Relaxed structures from a DFT study of a P vacancy near the interface of Al2O3 on In-terminated InP(001)

They can include metastable forms and reference structures, such as a clean host or a free molecule. Learned potentials proposed many of the starting structures, and made any amorphous part.

A periodic cell (Al58H2In56O98P47, charge +1), relaxed in HSE06:
261
Lattice="11.8136 0 0 0 11.8136 0 0.3338 0.4991 31.6408" pbc="T T T"
In 0.388 0.103 0.041
In 6.49 5.649 0.038
O 7.553 10.597 0.02
In 8.937 2.996 0.183
In 2.672 3.24 0.173
In 11.589 6.173 0.153
In 5.969 0.044 0.362
In 8.839 9.125 0.638
In 2.887 9.151 0.98
P 4.524 4.63 1.495
P 7.365 1.698 1.708
P 10.242 4.629 1.704
P 1.516 1.659 1.812
P 7.33 7.424 1.774
P 10.528 10.664 1.764
P 1.388 7.364 1.854
P 4.506 10.669 2.063
In 11.519 2.885 2.975
In 3.385 6.298 2.967
In 8.899 0.182 3.178
In 5.867 3.198 3.184
In 8.849 6.083 3.307
In 5.995 9.004 3.317
In 11.781 9.061 3.288
In 2.94 0.321 3.451
P 7.356 4.607 4.729
P 7.466 10.535 4.724
P 10.286 1.676 4.772
P 4.355 1.91 4.804
P 10.476 7.431 4.759
P 4.457 7.599 4.802
P 1.48 10.522 4.761
In 2.675 3.511 6.132
In 0.306 5.834 6.135
In 11.838 0.217 6.226
In 5.898 0.276 6.16
In 8.847 3.192 6.243
In 8.968 9.003 6.19
In 5.94 6.077 6.255
In 2.933 9.079 6.262
P 1.501 1.748 7.631
P 4.466 10.571 7.647
P 7.396 1.678 7.683
P 4.404 4.649 7.679
P 10.396 4.641 7.651
P 1.494 7.545 7.674
P 7.423 7.604 7.662
P 10.363 10.539 7.671
In 2.982 0.254 9.116
In 5.91 3.173 9.142
In 8.922 6.136 9.132
In 5.942 9.093 9.143
In 11.835 9.055 9.143
In 8.888 0.202 9.159
In 11.821 3.149 9.165
In 3.004 6.146 9.186
P 4.447 1.707 10.62
P 10.365 1.673 10.64
P 1.485 4.668 10.616
P 7.421 4.664 10.589
P 4.491 7.607 10.637
P 10.379 7.591 10.637
P 7.416 10.548 10.63
P 1.493 10.574 10.585
In 2.954 9.073 12.048
In 11.846 0.205 12.135
In 5.962 0.256 12.089
In 2.964 3.201 12.078
In 8.905 3.203 12.078
In 5.983 6.136 12.123
In 11.852 6.126 12.143
In 8.892 9.063 12.105
P 4.45 10.543 13.465
P 1.486 1.76 13.569
P 7.441 1.755 13.552
P 4.471 4.646 13.554
P 10.378 4.636 13.611
P 1.506 7.638 13.603
P 7.48 7.577 13.63
P 10.335 10.538 13.596
In 3.02 0.242 14.907
In 8.903 0.283 15.047
In 3 6.117 15.022
In 5.976 9.166 14.955
In 5.928 3.175 15.056
In 11.831 3.187 15.148
In 11.761 9.034 15.105
In 8.943 6.069 15.158
P 4.629 1.471 16.44
P 4.593 7.586 16.425
P 1.399 10.739 16.37
P 7.277 10.754 16.458
P 10.391 1.647 16.626
P 7.411 4.578 16.621
P 1.561 4.692 16.564
P 10.482 7.449 16.718
In 2.946 9.105 17.443
In 8.803 9.105 17.544
In 3.037 2.933 17.646
In 6.307 6.438 17.954
In 8.817 2.973 18.139
In 0.305 0.451 18.166
In 6.037 0.339 18.449
In 0.467 6.155 18.43
O 1.473 7.941 18.368
O 7.278 8.106 18.602
O 1.492 2.038 18.771
O 7.761 1.39 19.136
O 4.413 3.311 19.15
H 9.589 4.036 19.26
O 2.675 10.121 19.303
O 8.622 10.209 19.366
O 4.308 0.67 19.747
O 3.371 5.99 19.671
Al 1.297 8.983 19.757
O 5.627 10.247 19.812
O 0.681 4.606 19.894
Al 7.125 9.288 19.925
Al 4.577 4.812 19.994
O 6.052 5.816 19.956
O 11.411 9.347 20.024
O 11.505 11.793 20.08
Al 1.101 2.925 20.231
Al 10.086 10.649 20.335
Al 3.962 10.834 20.314
O 11.704 6.953 20.639
Al 4.353 2.223 20.732
Al 7.946 1.407 20.948
O 11.391 2.468 20.998
O 6.229 2.162 21.116
Al 3.067 6.803 21.141
O 2.25 8.322 21.108
O 2.573 2.938 21.225
O 9.507 0.443 21.338
Al 0.424 5.501 21.383
O 7.138 8.225 21.396
Al 6.18 6.703 21.524
Al 10.943 8.34 21.517
O 4.74 4.005 21.579
O 9.541 9.556 21.641
O 8.511 3.053 21.679
Al 11.344 0.798 21.789
O 3.156 10.652 21.982
Al 10.235 3.253 22.121
Al 6.671 3.662 22.103
O 2.088 5.647 22.129
O 4.523 6.918 22.14
O 7.283 11.947 22.137
O 4.249 1.171 22.331
O 10.906 4.882 22.389
O 1.207 0.901 22.542
O 6.913 5.43 22.534
Al 3.042 4.076 22.59
Al 2.138 9.26 22.623
O 9.828 7.384 22.652
Al 8.436 8.565 22.703
O 0.322 9.051 22.693
Al 5.928 1.075 22.781
Al 8.924 11.496 23.009
Al 2.825 12.144 22.983
O 10.818 11.463 23.219
O 10.935 2.293 23.441
O 6.484 2.671 23.554
Al 10.247 6.011 23.639
O 1.579 3.724 23.767
O 4.126 4.777 23.848
O 2.867 8.111 23.791
Al 0.989 2.038 23.947
Al 3.791 6.577 23.941
O 8.5 9.969 23.892
Al 11.752 10.225 23.98
O 7.56 7.692 24.06
O 8.779 1.091 24.166
Al 7.287 5.974 24.212
O 1.768 10.341 24.233
O 8.936 5.165 24.439
O 2.742 1.263 24.522
O 6.091 0.439 24.557
O 11.708 6.36 24.59
Al 7.278 1.732 24.784
Al 1.157 5.092 24.873
O 5.23 6.809 24.941
Al 10.242 1.621 25.093
Al 2.389 8.991 25.249
Al 8.151 8.946 25.331
O 12.022 1.433 25.417
Al 4.996 4.722 25.397
O 6.764 4.788 25.416
O 2.602 5.923 25.398
O 10.98 9.557 25.415
O 6.328 9.585 25.653
O 9.432 7.569 25.776
Al 8.472 4.102 25.896
Al 11.367 7.77 25.874
Al 3.622 1.506 26.038
O 10.156 3.297 25.969
Al 5.988 11.277 26.019
O 4.519 3.098 26.127
Al 5.391 8.161 26.092
O 7.755 2.478 26.255
O 1.248 8.324 26.381
O 3.723 8.799 26.367
O 9.695 0.443 26.506
O 0.995 4.306 26.472
O 4.501 11.913 26.717
Al 10.272 10.499 26.894
Al 0.697 1.001 27.013
O 8.609 9.68 26.953
Al 2.61 5.123 27.128
O 4.498 5.421 27.084
Al 11.361 3.588 27.235
O 11.132 6.521 27.182
Al 9.376 6.59 27.233
O 12.044 11.19 27.242
O 2.327 1.525 27.292
O 6.579 7.528 27.335
O 8.664 5.009 27.438
O 6.845 12.072 27.389
Al 8.365 1.224 27.581
Al 2.616 8.145 27.762
Al 4.783 3.733 27.883
O 11.471 2.001 28.071
O 1.985 6.468 28.117
Al 5.57 6.37 28.327
Al 7.825 8.755 28.33
O 3.039 3.864 28.388
O 10.886 9.36 28.395
Al 5.309 0.499 28.485
Al 0.332 6.116 28.523
O 4.824 2.173 28.609
O 6.19 4.641 28.635
O 4.225 7.705 28.556
O 8.657 2.63 28.749
O 8.946 7.375 28.702
O 11.637 4.439 28.813
Al 0.399 10.396 28.776
Al 3.007 2.004 28.915
Al 7.91 4.205 28.899
O 2.008 9.579 28.85
O 6.446 9.713 29.006
O 9.039 12.027 29.04
O 3.634 12.016 29.293
Al 10.454 1.231 29.381
Al 10.171 8.308 29.694
Al 5.26 8.602 29.672
O 11.619 7.095 29.802
O 8.724 9.457 29.869
Al 3.022 10.564 29.949
Al 7.763 10.993 29.865
O 11.674 11.735 29.875
O 6.082 7.061 30.014
O 6.334 12.152 29.963
O 1.701 2.182 30.153
Al 0.472 3.459 30.152
O 8.111 4.763 30.625
O 10.828 2.458 30.735
O 4.192 9.47 30.723
H 4.259 2.96 30.888
O 1.202 4.697 31.204
O 2.07 10.867 31.395
O 10.459 8.264 31.484

A periodic cell (Al58H2In56O98P47, charge +1), relaxed in HSE06:
261
Lattice="11.8136 0 0 0 11.8136 0 0.3338 0.4991 31.6408" pbc="T T T"
In 8.911 2.966 0.024
In 6.416 5.699 0.021
In 0.566 0.076 0.059
O 7.869 10.797 0.116
In 2.776 3.375 0.224
In 11.533 6.268 0.173
In 6.044 11.775 0.437
In 8.929 9.193 0.868
In 2.929 8.932 1.015
P 10.19 4.623 1.623
P 4.49 4.776 1.615
P 7.413 1.721 1.669
P 1.612 1.696 1.8
P 7.321 7.47 1.77
P 10.658 10.741 1.842
P 1.386 7.242 1.979
P 4.503 10.574 2.028
In 11.522 2.886 2.841
In 5.904 3.235 3.083
In 8.941 0.244 3.176
In 8.806 6.052 3.258
In 5.949 8.953 3.35
In 0.086 9.085 3.287
In 2.998 0.296 3.41
In 3.002 5.779 3.538
P 4.527 1.822 4.711
P 10.33 1.763 4.742
P 7.32 4.65 4.728
P 10.33 7.603 4.675
P 7.456 10.578 4.669
P 4.394 7.574 4.791
P 1.53 10.568 4.79
In 2.989 3.558 5.858
In 0.076 0.318 6.197
In 5.98 0.283 6.161
In 8.836 3.243 6.184
In 3.027 9.142 6.246
In 8.916 9.162 6.198
In 5.951 6.193 6.257
In 11.622 6.424 6.46
P 1.596 1.932 7.478
P 7.437 1.733 7.681
P 4.45 4.701 7.656
P 10.344 4.671 7.693
P 1.549 7.68 7.735
P 7.448 7.69 7.678
P 4.504 10.643 7.666
P 10.406 10.636 7.656
In 3 0.387 9.041
In 0.1 3.212 9.121
In 5.936 3.226 9.128
In 8.926 0.272 9.162
In 3.024 6.148 9.181
In 8.89 6.212 9.186
In 5.958 9.158 9.164
In 11.848 9.188 9.193
P 4.465 1.772 10.608
P 10.42 1.756 10.606
P 1.502 4.722 10.629
P 7.419 4.711 10.61
P 4.494 7.65 10.621
P 10.4 7.664 10.641
P 7.446 10.614 10.631
P 1.539 10.7 10.57
In 2.966 9.138 12.026
In 5.974 0.311 12.082
In 11.864 0.282 12.138
In 2.986 3.248 12.088
In 8.939 3.254 12.071
In 5.978 6.191 12.136
In 8.903 9.124 12.118
In 11.863 6.187 12.151
P 7.46 1.806 13.539
P 4.465 10.591 13.454
P 1.503 1.817 13.582
P 4.48 4.693 13.566
P 10.395 4.687 13.612
P 7.49 7.624 13.627
P 1.524 7.698 13.592
P 10.357 10.6 13.589
In 3.034 0.282 14.909
In 8.905 0.325 15.046
In 2.999 6.162 15.029
In 5.98 9.206 14.954
In 5.942 3.211 15.06
In 11.766 9.075 15.103
In 11.835 3.233 15.164
In 8.954 6.116 15.164
P 4.643 1.503 16.441
P 4.606 7.617 16.423
P 1.415 10.77 16.364
P 7.282 10.789 16.452
P 10.391 1.683 16.629
P 7.429 4.606 16.62
P 1.572 4.726 16.576
P 10.501 7.485 16.714
In 2.956 9.133 17.442
In 8.803 9.125 17.527
In 3.036 2.947 17.656
In 6.305 6.445 17.96
In 0.298 0.461 18.158
In 8.811 2.987 18.16
O 1.482 7.964 18.356
In 6.037 0.348 18.461
In 0.51 6.163 18.476
O 7.283 8.115 18.584
O 1.486 2.043 18.764
O 7.754 1.402 19.148
O 4.411 3.309 19.159
H 9.567 4.049 19.29
O 2.686 10.132 19.306
O 8.617 10.222 19.348
O 3.32 5.964 19.681
O 4.311 0.669 19.754
Al 1.311 8.999 19.753
O 5.633 10.252 19.808
O 0.658 4.58 19.908
Al 7.129 9.285 19.918
Al 4.553 4.809 20.009
O 6.02 5.823 19.952
O 11.423 9.342 20.016
O 11.496 11.791 20.067
Al 1.091 2.906 20.24
Al 10.082 10.638 20.325
Al 3.971 10.834 20.327
O 11.699 6.926 20.616
Al 4.352 2.218 20.748
Al 7.932 1.405 20.965
O 11.383 2.45 21.018
O 6.221 2.165 21.134
O 2.243 8.309 21.101
O 2.563 2.909 21.227
Al 3.036 6.778 21.16
O 9.495 0.429 21.339
Al 0.391 5.475 21.397
O 7.122 8.212 21.379
Al 6.159 6.694 21.532
Al 10.942 8.32 21.498
O 4.712 3.995 21.591
O 9.534 9.518 21.596
O 8.501 3.04 21.707
Al 11.341 0.775 21.79
O 3.155 10.628 21.986
Al 10.225 3.233 22.145
Al 6.663 3.653 22.134
O 2.055 5.618 22.142
O 4.497 6.869 22.14
O 7.273 11.948 22.153
O 4.243 1.15 22.345
O 10.876 4.868 22.408
O 1.206 0.881 22.55
O 6.877 5.42 22.55
Al 3.02 4.049 22.592
O 9.832 7.367 22.631
Al 2.132 9.232 22.629
Al 8.438 8.546 22.676
O 0.313 9.025 22.683
Al 5.917 1.054 22.82
Al 8.919 11.501 23.014
Al 2.822 12.112 22.994
O 10.817 11.438 23.2
O 10.929 2.281 23.465
O 6.459 2.653 23.584
Al 10.191 6.003 23.655
O 1.571 3.691 23.768
O 2.857 8.071 23.782
O 4.103 4.711 23.881
O 8.511 9.96 23.856
Al 0.98 2.011 23.954
Al 3.786 6.529 23.981
O 7.577 7.688 24.027
Al 11.737 10.193 23.974
O 8.779 1.083 24.177
O 1.752 10.295 24.236
Al 7.159 6.003 24.253
O 8.873 5.18 24.459
O 6.097 0.418 24.605
O 2.749 1.181 24.552
O 11.665 6.332 24.604
Al 7.278 1.716 24.811
Al 1.134 5.078 24.86
O 5.288 6.828 24.854
Al 10.233 1.626 25.12
Al 2.366 8.934 25.246
Al 8.148 8.94 25.291
O 12.02 1.411 25.422
Al 4.99 4.491 25.387
O 6.723 4.733 25.417
O 2.565 5.929 25.382
O 10.963 9.544 25.416
O 6.339 9.555 25.605
O 9.412 7.574 25.767
Al 8.456 4.117 25.905
Al 11.326 7.741 25.878
O 10.155 3.303 26.003
Al 5.385 8.147 26.049
Al 3.657 1.346 26.066
O 4.57 2.914 26.144
Al 6.059 11.23 26.076
O 7.777 2.48 26.26
O 1 4.261 26.447
O 1.213 8.29 26.387
O 3.701 8.718 26.357
O 9.698 0.456 26.523
O 4.547 11.785 26.775
O 8.568 9.706 26.905
Al 10.242 10.5 26.884
Al 0.725 0.946 26.994
O 4.455 5.282 26.997
Al 2.581 5.058 27.13
Al 11.387 3.565 27.245
O 11.062 6.515 27.21
Al 9.299 6.627 27.243
O 12.035 11.149 27.242
O 2.365 1.387 27.318
O 6.531 7.434 27.255
O 8.597 5.039 27.445
O 6.91 12.069 27.438
Al 8.391 1.285 27.617
Al 2.578 8.054 27.737
Al 4.76 3.607 27.895
O 11.532 1.971 28.058
O 1.909 6.395 28.107
Al 5.515 6.296 28.249
Al 7.657 8.841 28.265
O 3.022 3.757 28.366
O 10.808 9.396 28.423
O 4.134 7.517 28.533
Al 5.356 12.145 28.55
O 6.101 4.6 28.636
Al 12.07 6.108 28.555
O 4.842 2.046 28.654
O 8.831 7.454 28.674
O 6.1 9.652 28.675
O 8.499 2.675 28.799
O 11.662 4.404 28.827
Al 0.413 10.325 28.757
Al 3.033 1.882 28.943
Al 7.823 4.254 28.897
O 1.999 9.49 28.859
O 9.203 12.132 29.074
Al 10.688 1.17 29.421
O 3.663 11.903 29.376
Al 5.16 8.509 29.57
Al 10.02 8.371 29.679
O 11.491 7.083 29.824
O 8.497 9.53 29.774
O 6.08 7.04 29.941
O 11.818 11.665 29.903
Al 3.015 10.447 29.999
Al 8.024 11.189 29.991
O 6.425 12.008 30.035
O 1.724 2.111 30.165
Al 0.562 3.462 30.174
O 8.058 4.825 30.614
O 10.9 2.453 30.72
O 4.153 9.298 30.735
H 4.266 3.071 30.851
O 1.258 4.705 31.222
O 10.383 8.394 31.44
O 2.108 10.732 31.479

A periodic cell (Al58H2In56O98P47, net moment 1 μB), relaxed in HSE06:
261
Lattice="11.8136 0 0 0 11.8136 0 0.3338 0.4991 31.6408" pbc="T T T"
In 6.463 5.706 0.001
In 0.547 0.091 0.084
In 8.937 3.006 0.088
O 7.887 10.808 0.118
In 2.788 3.383 0.241
In 11.53 6.309 0.186
In 6.065 11.798 0.447
In 8.94 9.213 0.916
In 2.934 8.982 1.03
P 4.552 4.789 1.554
P 7.416 1.742 1.698
P 10.21 4.662 1.655
P 1.595 1.726 1.818
P 7.328 7.487 1.788
P 10.668 10.752 1.885
P 1.39 7.283 1.96
P 4.513 10.615 2.043
In 11.542 2.943 2.916
In 5.885 3.257 3.115
In 8.945 0.263 3.21
In 8.834 6.107 3.302
In 0.064 9.061 3.337
In 2.99 0.329 3.434
In 3.073 5.83 3.445
In 5.968 8.991 3.368
P 7.335 4.659 4.734
P 7.473 10.591 4.706
P 10.329 1.777 4.773
P 4.44 1.911 4.756
P 10.421 7.517 4.76
P 4.404 7.605 4.788
P 1.535 10.569 4.8
In 2.792 3.667 5.904
In 0.072 0.306 6.213
In 5.936 0.316 6.151
In 8.842 3.262 6.228
In 0.173 5.981 6.196
In 5.935 6.185 6.246
In 8.958 9.101 6.194
In 3 9.118 6.279
P 1.568 1.904 7.53
P 4.41 4.714 7.647
P 7.41 1.737 7.683
P 10.35 4.693 7.698
P 1.498 7.627 7.691
P 7.432 7.683 7.675
P 4.489 10.647 7.667
P 10.39 10.625 7.66
In 2.975 0.363 9.06
In 5.902 3.233 9.113
In 11.858 3.204 9.122
In 11.841 9.136 9.144
In 8.904 0.267 9.152
In 3 6.187 9.163
In 8.897 6.206 9.156
In 5.946 9.158 9.151
P 10.391 1.739 10.623
P 4.448 1.768 10.611
P 1.49 4.719 10.615
P 7.402 4.714 10.597
P 4.487 7.653 10.628
P 10.385 7.657 10.64
P 7.431 10.609 10.633
P 1.507 10.663 10.568
In 2.951 9.132 12.023
In 5.96 0.309 12.075
In 11.849 0.262 12.127
In 2.964 3.25 12.073
In 8.91 3.253 12.058
In 5.967 6.185 12.124
In 11.852 6.176 12.133
In 8.894 9.116 12.107
P 7.445 1.802 13.543
P 4.451 10.588 13.456
P 1.488 1.808 13.575
P 4.465 4.688 13.564
P 10.379 4.681 13.606
P 7.479 7.619 13.628
P 1.51 7.687 13.594
P 10.342 10.589 13.597
In 3.02 0.28 14.902
In 5.967 9.202 14.946
In 8.894 0.322 15.041
In 2.987 6.155 15.023
In 5.926 3.208 15.052
In 11.823 3.227 15.148
In 11.757 9.066 15.098
In 8.943 6.109 15.155
P 4.629 1.501 16.441
P 4.595 7.612 16.422
P 1.403 10.765 16.366
P 7.27 10.784 16.453
P 10.382 1.68 16.627
P 7.415 4.601 16.619
P 1.557 4.72 16.574
P 10.489 7.478 16.716
In 2.946 9.129 17.437
In 8.793 9.123 17.522
In 3.028 2.95 17.652
In 6.296 6.444 17.956
In 0.29 0.464 18.154
In 8.803 2.988 18.151
O 1.481 7.955 18.362
In 6.031 0.349 18.45
In 0.483 6.164 18.462
O 7.278 8.111 18.587
O 1.484 2.04 18.768
O 7.75 1.4 19.146
O 4.405 3.305 19.161
H 9.559 4.044 19.289
O 2.686 10.125 19.308
O 8.618 10.216 19.349
O 3.329 5.964 19.683
O 4.31 0.665 19.757
Al 1.312 8.993 19.755
O 5.631 10.245 19.815
O 0.658 4.583 19.907
Al 7.128 9.282 19.918
Al 4.556 4.806 20.008
O 6.025 5.818 19.954
O 11.427 9.343 20.022
O 11.496 11.79 20.068
Al 1.09 2.909 20.24
Al 10.084 10.637 20.324
Al 3.971 10.829 20.327
O 11.694 6.927 20.621
Al 4.35 2.215 20.747
Al 7.931 1.404 20.96
O 11.384 2.451 21.018
O 6.22 2.164 21.131
O 2.242 8.306 21.106
O 2.561 2.91 21.23
Al 3.039 6.777 21.159
O 9.495 0.429 21.337
Al 0.392 5.476 21.395
O 7.124 8.209 21.38
Al 6.159 6.692 21.532
Al 10.943 8.321 21.503
O 4.713 3.994 21.592
O 9.536 9.517 21.598
O 8.502 3.038 21.706
Al 11.343 0.774 21.789
O 3.155 10.627 21.989
Al 10.226 3.233 22.146
Al 6.663 3.651 22.132
O 2.057 5.618 22.141
O 4.499 6.872 22.142
O 7.273 11.946 22.148
O 4.243 1.149 22.345
O 10.878 4.868 22.408
O 6.877 5.418 22.549
O 1.207 0.88 22.552
Al 3.02 4.05 22.595
O 9.834 7.367 22.636
Al 2.133 9.232 22.632
Al 8.439 8.544 22.677
O 0.315 9.024 22.69
Al 5.917 1.052 22.817
Al 8.921 11.499 23.01
Al 2.823 12.112 22.998
O 10.819 11.435 23.196
O 10.933 2.281 23.465
O 6.461 2.651 23.579
Al 10.196 6.004 23.659
O 1.572 3.692 23.773
O 2.857 8.073 23.788
O 4.104 4.716 23.882
O 8.511 9.959 23.854
Al 0.983 2.01 23.959
Al 3.784 6.531 23.984
O 7.577 7.686 24.026
Al 11.739 10.195 23.979
O 8.784 1.082 24.169
O 1.755 10.298 24.238
Al 7.166 6 24.252
O 8.876 5.177 24.453
O 6.102 0.414 24.597
O 2.75 1.188 24.553
O 11.67 6.33 24.608
Al 7.282 1.712 24.803
Al 1.138 5.076 24.871
O 5.284 6.828 24.859
Al 10.236 1.627 25.121
Al 2.368 8.938 25.252
Al 8.146 8.94 25.291
O 12.022 1.405 25.423
Al 4.989 4.508 25.394
O 6.725 4.736 25.416
O 2.57 5.929 25.388
O 10.966 9.547 25.419
O 6.335 9.556 25.596
O 9.416 7.573 25.762
Al 8.461 4.117 25.904
Al 11.33 7.743 25.883
O 10.163 3.307 25.998
Al 3.655 1.359 26.073
O 4.569 2.927 26.144
Al 5.383 8.15 26.052
Al 6.055 11.23 26.073
O 7.784 2.48 26.245
O 1.214 8.293 26.389
O 3.701 8.723 26.363
O 9.698 0.453 26.513
O 1.004 4.261 26.456
O 4.543 11.791 26.764
O 8.566 9.707 26.898
Al 10.242 10.502 26.891
Al 0.724 0.953 27.003
O 4.461 5.292 27.008
Al 2.585 5.062 27.145
O 11.066 6.521 27.216
Al 9.302 6.633 27.245
O 6.536 7.439 27.247
O 2.364 1.401 27.322
Al 11.385 3.571 27.254
O 12.037 11.154 27.251
O 8.607 5.042 27.439
O 6.91 12.072 27.426
Al 8.395 1.28 27.609
Al 2.577 8.061 27.75
Al 4.772 3.614 27.901
O 11.521 1.974 28.056
O 1.904 6.402 28.114
Al 5.528 6.306 28.26
Al 7.644 8.848 28.26
O 3.034 3.765 28.375
O 10.801 9.409 28.426
O 4.134 7.52 28.54
O 4.85 2.046 28.644
O 6.119 4.606 28.64
Al 12.067 6.115 28.571
O 6.075 9.664 28.644
Al 5.362 12.142 28.552
O 8.828 7.464 28.668
O 8.512 2.671 28.767
O 11.665 4.409 28.832
Al 0.404 10.339 28.775
Al 7.846 4.249 28.897
O 1.992 9.499 28.866
Al 3.038 1.889 28.955
O 9.206 12.131 29.066
Al 10.678 1.19 29.432
O 3.668 11.91 29.367
Al 5.157 8.525 29.572
Al 10.004 8.388 29.683
O 11.474 7.092 29.831
O 8.474 9.537 29.759
O 6.105 7.068 29.926
O 11.803 11.677 29.916
Al 3.014 10.462 30.003
Al 8.034 11.198 30.001
O 6.433 12.01 30.037
O 1.711 2.11 30.156
Al 0.565 3.47 30.189
O 8.112 4.828 30.596
O 10.894 2.47 30.729
O 4.154 9.317 30.737
H 4.229 3.011 30.86
O 1.274 4.715 31.216
O 10.378 8.435 31.436
O 2.111 10.766 31.476
